Computed values

Compound & Space group & Method & K_0 [GPa] \\
\hline
Li₃GaGeO₅ & Pna2₁, no. 33 & r2SCAN meta-GGA & 84 \\
HoRhGe₂ & Immm, no. 71 & r2SCAN meta-GGA & 125 \\
Co₇Sb₂O₁₂ & C2, no. 5 & r²SCAN+U & 158 \\
VRuIr₆ & P4/mmm, no. 123 & r2SCAN meta-GGA & 358 \\